First-principles data

[DFT-HSE06] zinc-blende GaAs, pair made of a H interstitial and an As antisite on the Ga site, charge 0, spin 1/2, about C3v symmetry, nucleus: As with 3 Ga at 2.45 to 2.46 Å and 1 As at 2.52 Å, with the most spin, mean of 3 alike (remark: this charge is never the stable one; the isotropic part lacks core polarization; in a test radical the isotropic part was over 25% off the all-electron value): arsenic-75 hyperfine tensor eigenvalue with the smallest absolute value = 70.8 MHz, ⁷⁵As hyperfine principal component A_2 (ordered by magnitude) = 71.9 MHz, principal HFCC A(⁷⁵As), greatest in magnitude = 265 MHz